DFT results

[r2SCAN] Ba1 In5 Ni2 (Immm, orthorhombic): unscreened intraband plasma energy = 4.20 eV, lowest of the three principal unscreened plasma energies = 3.65 eV, position of the lowest plasmon resonance = 11.33 eV, −ε′/ε″ (633 nm) = 0.25, total solar absorptance of an opaque surface = 39 %, visible transmittance T_vis at a film thickness of 10 nm = 27 %
[r2SCAN+rVV10] As4 Hf1 La2 Y1 (P2/m, monoclinic): unscreened intraband plasma energy = 3.66 eV, lowest of the three principal unscreened plasma energies = 3.59 eV, position of the lowest plasmon resonance = 0.96 eV, transparency window width above the plasmon energy = 0.15 eV, total solar absorptance of an opaque surface = 62 %, visible transmittance T_vis at a film thickness of 10 nm = 37 %
[r2SCAN] Ca3Au8Bi (P3m1): unscreened intraband plasma energy = 3.40 eV, lowest of the three principal unscreened plasma energies = 3.16 eV, position of the lowest plasmon resonance = 9.30 eV, −ε′/ε″ (633 nm) = 0.55, total solar absorptance of an opaque surface = 35 %, visible transmittance T_vis at a film thickness of 10 nm = 30 %
[r2SCAN] Mg6 Pd5 Pt1 (Cmmm, orthorhombic): unscreened intraband plasma energy = 6.48 eV, lowest of the three principal unscreened plasma energies = 5.21 eV, position of the lowest plasmon resonance = 14.96 eV, −ε′/ε″ (633 nm) = 0.99, total solar absorptance of an opaque surface = 25 %, visible transmittance T_vis at a film thickness of 10 nm = 39 %
[r2SCAN] Mo5 W4 (I4/mmm, tetragonal): unscreened intraband plasma energy = 7.60 eV, lowest of the three principal unscreened plasma energies = 7.53 eV, position of the lowest plasmon resonance = 10.77 eV, total solar absorptance of an opaque surface = 36 %, visible transmittance T_vis at a film thickness of 10 nm = 16 %, hyperbolic spectral bandwidth Δ(ħω) = 0.00 eV
[r2SCAN] ordered BaMg0.5Zn1.5Si2 (P-4m2, tetragonal): unscreened intraband plasma energy = 4.32 eV, lowest of the three principal unscreened plasma energies = 1.39 eV, position of the lowest plasmon resonance = 12.49 eV, total solar absorptance of an opaque surface = 48 %, visible transmittance T_vis at a film thickness of 10 nm = 24 %, hyperbolic spectral bandwidth Δ(ħω) = 0.33 eV
[r2SCAN] Ag2 Mg8 Pt1 (C2/m, monoclinic): unscreened intraband plasma energy = 6.10 eV, lowest of the three principal unscreened plasma energies = 5.35 eV, position of the lowest plasmon resonance = 10.28 eV, −ε′/ε″ (633 nm) = 0.78, total solar absorptance of an opaque surface = 21 %, visible transmittance T_vis at a film thickness of 10 nm = 23 %
[r2SCAN] Al2 Cu4 Zn3 (P-3m1, trigonal): unscreened intraband plasma energy = 8.06 eV, lowest of the three principal unscreened plasma energies = 7.55 eV, position of the lowest plasmon resonance = 15.10 eV, total solar absorptance of an opaque surface = 31 %, visible transmittance T_vis at a film thickness of 10 nm = 13 %, hyperbolic spectral bandwidth Δ(ħω) = 0.00 eV
[r2SCAN] Bi8 I1 Ni8 S1 (P4, tetragonal): unscreened intraband plasma energy = 2.40 eV, lowest of the three principal unscreened plasma energies = 1.51 eV, position of the lowest plasmon resonance = 15.31 eV, total solar absorptance of an opaque surface = 54 %, visible transmittance T_vis at a film thickness of 10 nm = 28 %, hyperbolic spectral bandwidth Δ(ħω) = 0.00 eV
[r2SCAN] Hg1 Pd1 (P213, cubic): unscreened intraband plasma energy = 5.19 eV, −ε′/ε″ (633 nm) = 0.60, total solar absorptance of an opaque surface = 34 %, visible transmittance T_vis at a film thickness of 10 nm = 37 %, mean imaginary part of the interband dielectric function from 800 to 2500 nm = 47
[r2SCAN] CaLaCuAl7 (P4mm): unscreened intraband plasma energy = 3.31 eV, lowest of the three principal unscreened plasma energies = 1.99 eV, position of the lowest plasmon resonance = 13.63 eV, total solar absorptance of an opaque surface = 37 %, visible transmittance T_vis at a film thickness of 10 nm = 15 %, hyperbolic spectral bandwidth Δ(ħω) = 0.00 eV
[r2SCAN] ordered CoGa0.5Al0.5 (P4/mmm, tetragonal): unscreened intraband plasma energy = 4.39 eV, lowest of the three principal unscreened plasma energies = 3.19 eV, total solar absorptance of an opaque surface = 48 %, visible transmittance T_vis at a film thickness of 10 nm = 31 %, mean imaginary part of the interband dielectric function from 800 to 2500 nm = 22
[r2SCAN] In4 Mg1 (P4/mmm, tetragonal): unscreened intraband plasma energy = 7.56 eV, lowest of the three principal unscreened plasma energies = 7.13 eV, position of the lowest plasmon resonance = 11.25 eV, −ε′/ε″ (633 nm) = 3.0, total solar absorptance of an opaque surface = 10 %, visible transmittance T_vis at a film thickness of 10 nm = 15 %
[r2SCAN] C3 Ga1 Nb2 Ti2 (P63/mmc, hexagonal): unscreened intraband plasma energy = 2.97 eV, position of the lowest plasmon resonance = 17.67 eV, total solar absorptance of an opaque surface = 43 %, visible transmittance T_vis at a film thickness of 10 nm = 19 %, hyperbolic spectral bandwidth Δ(ħω) = 0.00 eV, mean imaginary part of the interband dielectric function from 800 to 2500 nm = 35
[r2SCAN] Y4SiSe3 (Cmmm): unscreened intraband plasma energy = 4.18 eV, lowest of the three principal unscreened plasma energies = 4.03 eV, position of the lowest plasmon resonance = 16.65 eV, total solar absorptance of an opaque surface = 57 %, visible transmittance T_vis at a film thickness of 10 nm = 54 %, hyperbolic spectral bandwidth Δ(ħω) = 0.00 eV
[r2SCAN] Ho1 Os2 Si2 (I4/mmm, tetragonal): unscreened intraband plasma energy = 4.83 eV, lowest of the three principal unscreened plasma energies = 4.43 eV, position of the lowest plasmon resonance = 21.17 eV, −ε′/ε″ (633 nm) = 0.01, total solar absorptance of an opaque surface = 47 %, visible transmittance T_vis at a film thickness of 10 nm = 46 %
[r2SCAN] ZrPtZn2 (Cmcm): unscreened intraband plasma energy = 4.06 eV, lowest of the three principal unscreened plasma energies = 3.72 eV, position of the lowest plasmon resonance = 14.86 eV, −ε′/ε″ (633 nm) = 0.08, total solar absorptance of an opaque surface = 39 %, visible transmittance T_vis at a film thickness of 10 nm = 23 %
[r2SCAN] B2 Fe5 Y1 (Immm, orthorhombic): unscreened intraband plasma energy = 4.10 eV, lowest of the three principal unscreened plasma energies = 3.71 eV, position of the lowest plasmon resonance = 18.12 eV, −ε′/ε″ (633 nm) = 0.03, total solar absorptance of an opaque surface = 41 %, visible transmittance T_vis at a film thickness of 10 nm = 21 %
[r2SCAN] Nb2 Pd1 (P4/nmm, tetragonal): unscreened intraband plasma energy = 4.97 eV, lowest of the three principal unscreened plasma energies = 4.06 eV, position of the lowest plasmon resonance = 10.55 eV, −ε′/ε″ (633 nm) = 0.01, total solar absorptance of an opaque surface = 37 %, visible transmittance T_vis at a film thickness of 10 nm = 15 %
[r2SCAN] PtAl4Ge (P4/mmm): unscreened intraband plasma energy = 4.02 eV, lowest of the three principal unscreened plasma energies = 3.96 eV, position of the lowest plasmon resonance = 16.87 eV, total solar absorptance of an opaque surface = 49 %, visible transmittance T_vis at a film thickness of 10 nm = 23 %, hyperbolic spectral bandwidth Δ(ħω) = 0.00 eV
[r2SCAN] Ba3 Pt3 Zn1 (Cmcm, orthorhombic): unscreened intraband plasma energy = 2.64 eV, lowest of the three principal unscreened plasma energies = 1.92 eV, position of the lowest plasmon resonance = 10.17 eV, total solar absorptance of an opaque surface = 51 %, visible transmittance T_vis at a film thickness of 10 nm = 36 %, hyperbolic spectral bandwidth Δ(ħω) = 0.00 eV
[r2SCAN] La1 Pd2 Zn4 (P42/mnm, tetragonal): unscreened intraband plasma energy = 4.58 eV, lowest of the three principal unscreened plasma energies = 4.02 eV, position of the lowest plasmon resonance = 11.92 eV, −ε′/ε″ (633 nm) = 0.25, total solar absorptance of an opaque surface = 38 %, visible transmittance T_vis at a film thickness of 10 nm = 26 %
[r2SCAN] Zr3Zn5 (Cmcm): unscreened intraband plasma energy = 2.96 eV, lowest of the three principal unscreened plasma energies = 2.78 eV, position of the lowest plasmon resonance = 14.86 eV, −ε′/ε″ (633 nm) = 0.27, total solar absorptance of an opaque surface = 43 %, visible transmittance T_vis at a film thickness of 10 nm = 33 %
[r2SCAN] Ga1 Ti5 (P-62m, hexagonal): unscreened intraband plasma energy = 2.59 eV, lowest of the three principal unscreened plasma energies = 2.43 eV, position of the lowest plasmon resonance = 16.82 eV, −ε′/ε″ (633 nm) = 0.13, total solar absorptance of an opaque surface = 40 %, visible transmittance T_vis at a film thickness of 10 nm = 20 %